DFT results

1. Cs2LaLuS4 (space group P-3m1): r2SCAN+rVV10 static relative permittivity 12
2. Na4BN2(N3) (space group P2/m): r2SCAN meta-GGA static relative permittivity 7
3. cesium platinide (Cs2Pt) (space group P63/mmc): r2SCAN meta-GGA static relative permittivity 26
4. CsLiHf2S5 (space group Cmcm): r2SCAN+rVV10 static relative permittivity 18
5. Cs2SnSb2 (space group Ibam): r2SCAN+rVV10 static relative permittivity 10
6. LiNbI2Cl6 (space group P2/m): r2SCAN+rVV10 static relative permittivity 13
7. ScOI (space group C2/m): r2SCAN+D4 static relative permittivity 17
8. CsZn2Cl5 (space group P31m): r2SCAN+rVV10 static relative permittivity 6
9. lutetium phosphate (LuPO4) (space group Cmcm): r2SCAN meta-GGA static relative permittivity 14
10. Na2MgGeS4 (space group I-42m): r2SCAN meta-GGA static relative permittivity 12
11. LiTcO4 (space group Fd-3m): DFT (PBEsol) static relative permittivity 7
12. RbLiF2 (space group I-42d): r2SCAN meta-GGA static relative permittivity 7
13. ZnInGeN3 (space group P21): r2SCAN meta-GGA static relative permittivity 11
14. silver hexacyanoiridate (Ag3Ir(CN)6) (space group C2/m): r2SCAN meta-GGA static relative permittivity 6
15. scheelite-type calcium molybdate: r2SCAN meta-GGA static relative permittivity 11 [lab value: static permittivity 9.5 (ceramic, microwave, sintered with Y2O3-Li2O aid at 775 C)]
16. lead iodide (PbI2) (space group C2/m): r2SCAN+rVV10 static relative permittivity 25 [lab value: PbI2 (P-3m1): static permittivity 20.8 (at 0.5-1 MHz)]
17. Na3TbCl6 (space group R3): r2SCAN meta-GGA static relative permittivity 6
18. KGeIO6 (space group P312): r2SCAN meta-GGA static relative permittivity 7
19. lithium tetraiodoaluminate (LiAlI4) (space group Pc): r2SCAN+rVV10 static relative permittivity 5
20. magnesium thiocyanate (Mg(SCN)2) (space group C2/m): DFT-LDA static relative permittivity 6
21. Ca7Mg5Te4O24 (space group P2): r2SCAN meta-GGA static relative permittivity 20
22. CaBe2N2 (space group I4/mcm): r2SCAN meta-GGA static relative permittivity 14
23. Bi13O20 (space group R3): r2SCAN+rVV10 static relative permittivity 39
24. monoclinic Ga2S3 (space group Cc): r2SCAN meta-GGA static relative permittivity 9 [lab value: Ga2S3 (γ, F-43m): static permittivity 7.5 (298 K, infrared reflectivity)]